Calculated properties

adsorbed Si3H8 on the silicon-terminated (10-12) surface of NbSi2 already bearing 3.9 N(CH3)2 per square nanometer, supercell area of 1.53 nm² by rev-vdW-DF2 (remark: an adsorbed state may be short-lived; it may split as it lands) => longest Si-H bond length within the adsorbate 1.50 Å, Si-Si bond length within the adsorbate 2.35 Å
Si2H6 adsorbed on Ir(111) precovered with 1.9 hfac per nm², 1.61 nm² cell, hfac: hexafluoroacetylacetonate by rev-vdW-DF2 (remark: an adsorbed state may be short-lived; only a state on top of the layer, and a chemisorbed one may have been missed; it may split as it lands) => longest Si-H bond length within the adsorbate 1.50 Å, Si-Si bond length within the adsorbate 2.35 Å